r2SCAN+rVV10 predicts that acetylacetone (enol) adsorbed on amorphous SiO2 with 4.1 OH per nm² (1.45 nm² cell) (remark: not checked against measurements; one patch of a glass that a learned potential made; the slab has a lower form) has an energy change on adsorption of the intact molecule (negative if bound) of -1.15 eV.
optB88-vdW//r2SCAN+rVV10 gives tetrakis(ethylmethylamido)hafnium adsorbed on amorphous Si3N4 film surface with NH2 and NH site densities of 4.3 and 4.3 nm⁻², respectively (in-plane cell area 2.33 nm²) (remark: not checked against measurements; one patch of a glass that a learned potential made; the slab has a lower form) an energy change on adsorption of the intact molecule (negative if bound) of -1.36 eV.
rev-vdW-DF2//r2SCAN+rVV10 gives MoF6 adsorbed on F/TiN(111) (1 ML, adsorbed at the next-layer N sites) (in-plane cell area 0.93 nm²) (remark: not checked against measurements; includes a rearrangement of the surface) an energy change on adsorption of the intact molecule (negative if bound) of -1.35 eV.
rev-vdW-DF2//r2SCAN+rVV10 gives HfCl4 adsorbed on a full inhibitor layer of (dimethylamino)trimethylsilane (bound by SiMe3(NMe2) + H* → SiC3H9* + C2H7N; 3.4 per nm²) on amorphous TiO2 with 4.1 OH per nm² (1.46 nm² cell) (remark: not checked against measurements; it binds more strongly between the inhibitors; one patch of a glass that a learned potential made) an energy change on adsorption of the intact molecule (negative if bound) of -0.41 eV.
rev-vdW-DF2//r2SCAN+rVV10 gives bis(ethylbenzene)molybdenum adsorbed on a full inhibitor layer of acetic acid (bound by AcOH → C2H3O* + O* + ½ H2; 3.9 per nm²), less one molecule per cell, on bare Mo(110) (1.54 nm² cell) (remark: not checked against measurements; the adsorbed precursor is ionized, so this holds only at about one per cell) an energy change on adsorption of the intact molecule (negative if bound) of -1.49 eV.
rev-vdW-DF2//r2SCAN+rVV10 gives tetrakis(dimethylamido)hafnium adsorbed on a full inhibitor layer of (dimethylamino)trimethylsilane (bound by SiMe3(NMe2) + H* → SiC3H9* + C2H7N; 2.5 per nm²), less one molecule per cell, on a-HfO2 (6.7 OH/nm²) (in-plane cell area 1.19 nm²) (remark: not checked against measurements; one patch of a glass that a learned potential made) an energy change on adsorption of the intact molecule (negative if bound) of -0.90 eV.
HSE06-D3(BJ)//r2SCAN+rVV10 predicts that tricarbonyl(1,3-cyclohexadiene)ruthenium adsorbed on hydroxylated m-ZrO2(-111) with 4.5 × 10¹⁴ bridging OH/cm² (in-plane cell area 1.33 nm²) (remark: not checked against measurements) has an energy change on adsorption of the intact molecule (negative if bound) of -1.00 eV.
r2SCAN+rVV10 gives HfCl4 adsorbed on a full inhibitor layer of (dimethylamino)trimethylsilane (bound by SiMe3(NMe2) → SiC5H14N* + ½ H2; 2.0 per nm²), less one molecule per cell, on clean (100) facet of Cu (in-plane cell area 1.01 nm²) (remark: not checked against measurements) an energy change on adsorption of the intact molecule (negative if bound) of -1.88 eV.